Calculated properties

In₁₅BiLa₁₅TlO₄₈ [P1]
functional: HSE06
net spin moment: 0.0 μB per atom

NiV2O6 [C2/m]
functional: r2SCAN+U
E_form: -2.1 eV atom⁻¹

rutile-type ZrO₂ [P4₂/mnm]
functional: r²SCAN
bulk modulus B: 213 GPa
experiment: ZrO2 (phase not stated): bulk modulus = 212 GPa

Al₃Ca [P2₁/m], NM calculation
functional: r²SCAN
theoretical density: 2.30 g/cm³
cohesive energy (E_coh): 3.47 eV atom⁻¹
N(E_F): 0.206 per eV per atom